DFT results

WS2 in P63/mmc, 2H polytype, in tension along [0001], other stresses relaxed by r²SCAN+rVV10 => distance between the W-S neighbours that the load stretches most (at 10% tensile strain) 2.408 Å, distance between the W-S neighbours that the load stretches most (at 12.5% tensile strain) 2.407 Å
MoI4* + Si* → MoI3* + SiI* on Mo3Si(110) (Si termination, precovered with 8.9 Si per nm²), lateral cell area: 1.35 nm² by r²SCAN+rVV10//rev-vdW-DF2 (remark: the same calculation in rev-vdW-DF2 missed its lab check on clean surfaces' barriers) => activation barrier from the separately adsorbed reactants 0.73 eV
bare MgO(100), ligand transfer O* + SOF2 → O-SOF* + F*, which hands F to a top Mg atom (originally bonded to 5 O), 1.41 nm² cell by HSE06-D3(BJ)//r²SCAN+rVV10 (remark: not checked against measurements; a halogen has also taken the site of a surface O; its electronic state is in doubt; other bonds change too) => reaction energy (from the separated reactants to the product) -1.01 eV
hydrolysis of the Si–H bond of SiH(OH)2-H in water, in neat water with 3 additional explicit waters, associative route by ωB97M-V/C-PCM//B3LYP-D4 (remark: this method missed its lab check; the change with temperature is unreliable) => log10 of the Eyring rate per bond in s⁻¹ (80 °C, in pure water) -4.2, log10 of the Eyring rate per bond in s⁻¹ (160 °C, in pure water) -2.6
cubic rhodium aluminide (RhAl) in No. 221, vacancy-mediated migration of calcium, Rh-site species + V_Rh pair, chemical-potential range cut off by elemental precipitation or spontaneous vacancies, stability against other compounds not imposed by optB86b-vdW on r²SCAN geometries (remark: the same calculation in r2SCAN missed its lab check; may not be converged with the cell's size; an upper bound; diffusion in real samples may be far faster) => activation energy of diffusion with equilibrium vacancies (Rh-rich) 4.89 eV, activation energy of diffusion with equilibrium vacancies (Al-rich) 3.16 eV
4H-SiC in P63mc, vanadium (V, which isn't a vacancy) on Si's site next to interstitial C, 4H polytype, charge -1, on the Si site with 4 C at 1.88 to 1.89 Å and the C site with 4 Si at 1.89 Å, atom: C with 1 C at 1.39 Å and 1 V at 1.63 Å, part of the defect by HSE06 ΔSCF on r²SCAN geometries (remark: such values missed their lab check) => core-level C 1s binding-energy shift (relative to the mean over C's sites in the perfect crystal) -1.19 eV
CuAu-I GaAlAs2, K(Ga), chemically ordered alloy by HSE06 (remark: this charge state isn't settled) => distance from the K atom to its nearest neighbour, As (charge -2) 2.90 Å, displacement of the K atom from the lattice site (charge -2) 0.86 Å
bulk crystalline ZrF4 in C2/c, etch reaction ZrF4(s) + 3 H2O(g) → ZrF(OH)3(g) + 3 HF(g) by r²SCAN+rVV10 => overall reaction energy per atom removed 4.30 eV
hafnium zirconate (HfZrO4) in No. 7, Sc(Hf)-Vac(O), O site, CN = 2 Hf + 1 Zr, ⟨d⟩ = 2.11 Å, M = 1 μB (q = -2) and 0 μB (q = -3), metastable geometry for q = -2 by r2SCAN (remark: the pair isn't bound at some charges) => mass-weighted displacement ΔQ between the charge states (-2/-3) 4.90 amu^½ Å, largest displacement of an atom between the charge states (-2/-3) 0.50 Å
pristine β-Si3N4(0001), surface Si atom (bonded to 3 N, and to O of the adsorbate; 0.2 Å below the adsorbate-free surface's top heavy atom) beside intact adsorbed Ti(OiPr)4, adsorbed at an areal density of 0.67/nm² by r²SCAN on r²SCAN+rVV10 geometries (remark: the surface is metastable, as it has a lower form) => Bader charge of Si (ground state) 3.08 e, Bader charge of Si (with the core hole, counting its charge) 3.04 e
cubic copper (Cu) in No. 225, substrate-free layer, 1.14 nm thick, parallel to the (110) plane, slab of 9 atomic layers, ordered O adlayer (5.5 atoms/nm²) on the top surface by r2SCAN => relaxed interlayer spacing (layers 1 and 2 from the top) 1.241 Å, relaxed interlayer spacing (layers 2 and 3 from the top) 1.268 Å, relaxed interlayer spacing (layers 3 and 4 from the top) 1.270 Å
SiH(CH3)3 adsorbed on Cl-precovered Ir(111) with 7.8 Cl atoms per nm², lateral cell area: 1.03 nm² by rev-vdW-DF2 (remark: this method missed its lab check on clean surfaces; it may split as it lands; the search may have missed a lower arrangement of the layer) => change in adsorption energy from the clean surface (positive if weaker) 0.13 eV
gas-phase formation of Rh(OH)2Cl and HCl from Rh(OH)Cl2 and H2O by protonolysis by ωB97X-D3(BJ) => H-O distance (reacting bond in the second reactant) 0.96 Å, H-O Mayer bond order (reacting bond in the second reactant) 1.00
rutile germanium(IV) oxide, Pt(i), at the chemical-potential limit giving the lowest formation energy, Δμ(Pt) = 0 eV (elemental reference) by r²SCAN with HSE06 band edges (remark: a lower state may be missing; not checked against measurements) => formation energy with Fermi level at valence band top (charge +2) 2.88 eV, formation energy with Fermi level at valence band top (charge +1) 5.80 eV, formation energy with Fermi level at valence band top (charge 0) 8.73 eV, formation energy with Fermi level in mid gap 6.63 eV
TiN(001)/a-SiO2/TiN(001) stack with 1.7 extra O atoms per nm², O atom (bonded to 1 Si at 1.59 Å and 1 Ti at 1.88 Å with an angle of 148°; 3.2 Å from the defect's centre; 2.1 Å into the amorphous SiO2 from the electrode's outer plane) at O on N's site (in the electrode's outer plane) in a stack by LAK ΔSCF on r²SCAN geometries (remark: atoms' shifts narrowly missed their lab check; one small model of the interface; the oxide's binding energies are probably too high) => core-level O 1s binding energy (from the Fermi level, calibrated to one measured line) 531.03 eV
orthorhombic disilicon dinitride oxide (Si2N2O) in No. 36, sinoite structure, c < b < a convention, loaded in tension along [010], lateral stresses free to relax by r2SCAN => true tensile stress (at 15% tensile strain) 34.9 GPa, true tensile stress (at 17.5% tensile strain) 39.6 GPa, true tensile stress (at 20% tensile strain) 43.7 GPa, true tensile stress (at 22.5% tensile strain) 47.2 GPa, true tensile stress (at 25% tensile strain) 50.0 GPa, true tensile stress (at 27.5% tensile strain) 52.2 GPa
a-Ga-Zn-O (cation ratio Ga:Zn = 2:1), O atom (bonded to 3 Ga; 3.32 Å from the defect) at interstitial H (charge -1; as H on metal; nearest metals Ga at 1.5 Å, Ga at 3.3 Å, Zn at 3.3 Å, Ga at 3.3 Å and Ga at 3.4 Å) by r2SCAN (remark: not checked against measurements; a learned potential made the glass; usually not the lowest form at this charge; includes a lasting rearrangement of the glass; without the cell's charged background, about 0.2 eV higher per unit of positive charge; with the core hole its sign may differ) => initial-state O 1s binding-energy shift (relative to its element's mean in the defect-free film) -0.28 eV, initial-state O 1s binding-energy shift (relative to the same atom without the defect) 0.41 eV
cubic elemental iron (Fe) in No. 229, Cl bound to a monovacancy, ferromagnetic state, 14-fold Fe-coordinated Cl, including the cost of creating the vacancy, HCl as Cl source and H2 as by-product by RPBE (remark: not checked against measurements) => solution energy (without zero-point energy) 3.56 eV, solution energy (with zero-point energy) 3.52 eV
La_Hf–V_O pair at the 180° domain wall lying in the (110) plane of the polar o-phase (Pca2₁) of Hf0.5Zr0.5O2, tetragonal displacement pattern reversed, zero shift between polar layers, layered cation ordering alternating along the c axis, defect pair with q = +1 at (0, 0, 0) and (0.25, -0.25, -0.25) in nonpolar parent coordinates, O site of coordination number 3, areal pair density 1/(74 Å²) on the wall by LDA on r²SCAN+rVV10 geometries (remark: not checked against measurements; the defect changes its form as the wall passes; a layer can be half reversed, so the wall's places are only nominal; the wall slides freely from some places; the wall is held partway through a step, so it depends on the defects' spacing; uncorrected for its images' field, which can attract the wall) => binding energy to the wall (positive if they attract) 0.647 eV
Ta-site P in amorphous Ta4N, unweighted average over sites by RPBE on r²SCAN geometries (remark: not checked against measurements; a learned potential made the glass; some hops differ from the host atom's; some hops don't start from their lowest state; some hops end in hardly any well; sites were chosen for an easy hop of the host's atom) => activation energy of the vacancy hop relative to Ta's own (barrier difference less binding) 1.25 eV
HCOOH adsorbed on Ru(10-15) precovered with 1.8 PhEt per nm², 1.69 nm² cell, PhEt: ethylbenzene by rev-vdW-DF2 (remark: this method missed its lab check on clean surfaces; an adsorbed state may be short-lived; the clean surface's cell may differ in width) => change in adsorption energy from the clean surface (positive if weaker) 0.07 eV
interstitial O near the HfO2/Ge(001) interface, 5.9 Å into the amorphous HfO2 from interface 1, the upper (001) face of Ge against HfO2, bonded to 3 Hf + 1 O at charge 0, bonded to 3 Hf at charge -2, Fermi level at the VBM of Ge, against O2 molecules by HISS (remark: one site in one model; includes a wider rearrangement of the stack; the defect moves or rebonds away from this site; its depth differs with its charge; not checked against measurements) => formation energy (charge -2) 1.00 eV
wurtzite GaN in P63mc, Ir on Ga's site, charge -1, spin 3/2, about C3v symmetry, nucleus: Ga with 4 N at 1.90 to 1.96 Å, 3.19 Å from the atom with the most spin, mean of 6 alike by r²SCAN on HSE06 geometries => quadrupole coupling eQVzz/h of ⁶⁹Ga -12.8 MHz, net spin on the atom (in its Voronoi cell) 0.016 electrons
Ti diffusion along the Σ11 (332)[1-10] symmetric tilt grain boundary in fcc Al by RPBE (remark: the same calculation in r2SCAN missed its lab check; may depend on the cell's width) => migration barrier of the Ti interstitial or interstitialcy (along [1-10]) 0.90 eV
a-In-Zn-O (cation ratio In:Zn = 1:2), O atom (bonded to 3 In and 1 Zn; 3.53 Å from the defect) at interstitial H (charge -1; as H on metal; nearest metals Zn at 1.6 Å, In at 2.2 Å, Zn at 2.4 Å, In at 3.1 Å and Zn at 3.1 Å) by LAK on r²SCAN geometries (remark: such values missed their lab check; a learned potential made the glass; usually not the lowest form at this charge) => quadrupole coupling C_Q of ¹⁷O -1.76 MHz
amorphous In-Ga-Zn oxide (In:Ga:Zn = 1:1:2), O atom (bonded to 2 In and 1 Zn; 3.20 Å from the defect) at an O vacancy with one H 2.4 Å away (charge -1; as H on metal; the missing O was bonded to 1 In, 1 Ga and 2 Zn; the metals nearest to the vacant site are Zn at 1.5 Å, Zn at 1.6 Å, In at 2.0 Å, Ga at 3.0 Å and Ga at 3.6 Å) by r2SCAN (remark: not checked against measurements; a learned potential made the glass; it may ionize in a larger cell; metals trap two of the electrons, and in HSE06 such forms are almost never as stable as charge +1; includes a lasting rearrangement of the glass; without the cell's charged background, about 0.2 eV higher per unit of positive charge; with the core hole its sign may differ) => initial-state O 1s binding-energy shift (relative to its element's mean in the defect-free film) -0.22 eV, initial-state O 1s binding-energy shift (relative to the same atom without the defect) 0.18 eV
H3PO4-assisted hydrolysis of the Si-O bond of Si(OH)F2-OH in aqueous solution, 3 additional explicit water molecules, 1 M etchant, associative mechanism by ωB97M-V/SMD//B3LYP-D4 (remark: this method missed its lab check) => Gibbs energy barrier at 25 °C (largest rise from the reactants or any minimum reached first) 39.9 kJ/mol, log10 of the Eyring rate per bond in s⁻¹ (25 °C, 1 mol/L of etchant) 5.8, log10 of the second-order Eyring rate constant per bond in L mol⁻¹ s⁻¹ (25 °C, dilute limit) 5.8
(010) YF3 surface, reaction Y(CO)* + 3 F* → Y vacancy + YF3(CO)(g) at a top Y atom (originally bonded to 8 F), A = 1.66 nm² per surface cell by HSE06-D3(BJ)//r²SCAN+rVV10 (remark: not checked against measurements) => desorption energy of the etch product 5.87 eV
Ga vacancy with added 2 H near the interface of Al2O3 on As-terminated In0.5Ga0.5As(001), interface 1 (Al2O3 on the upper As-terminated In0.5Ga0.5As(001) face), 5.4 Å into the In0.5Ga0.5As by HISS (remark: one site in one model; shallow levels aren't counted) => stable charge with the Fermi level at the VBM of In0.5Ga0.5As 1 e, stable charge with the Fermi level at the CBM of In0.5Ga0.5As -1 e
beta-gallium sesquioxide, Al(Ga)-Vac(O), O site: 3-fold Ga coordination, mean distance 1.91 Å, Ga site: 6-fold O coordination, mean distance 2.00 Å, net moment 1 μB (q = +1) and 0 μB (q = 0), metastable geometry for q = 0 by HISS (remark: one charge is never the lowest (negative U); the pair isn't bound at some charges; one vibration describes it poorly; the host also self-traps holes; such values missed their lab check) => emission width at 0 K (hole capture at charge 0) 0.53 eV
C-type yttrium sesquioxide, Ge(Y)-Hf(Y), charge -1, spin 1/2, on the Y site with 6 O at a mean 2.28 Å and the Y site with 6 O at a mean 2.28 Å, about C1 symmetry, nucleus: Ge with 2 O at 1.91 to 1.95 Å, part of the defect and with the most spin by r²SCAN on HSE06 geometries => quadrupole coupling eQVzz/h of ⁷³Ge 48.3 MHz, net spin on the atom (in its Voronoi cell) 0.534 electrons
a-In-Zn-O (cation ratio In:Zn = 2:1), O atom (bonded to 3 In and 1 Zn; 3.39 Å from the defect) at interstitial H (charge -1; as H on metal; nearest metals Zn at 1.7 Å, In at 1.9 Å, In at 2.7 Å, In at 3.1 Å and In at 3.2 Å) by r2SCAN (remark: such values missed their lab check; a learned potential made the glass; usually not the lowest form at this charge; the sign means little, as η is near 1) => quadrupole coupling C_Q of ¹⁷O 2.06 MHz, field-gradient asymmetry η 1